Within rev-vdW-DF2, the reaction Hf(N(CH3)2)(NH2)(Cp)* → Hf(N(CH3)2)(Cp)* + NH2* on Hf/N-terminated HfN(100) is found to have a Hf-N distance in the transition state (breaking bond) of 3.31 Å, a magnitude of the transition state's imaginary frequency (rigid slab) of 194 cm-1, a net Bader charge on the adsorbate in the transition state of -0.64 e and a zero-point correction to the forward barrier of -0.04 eV.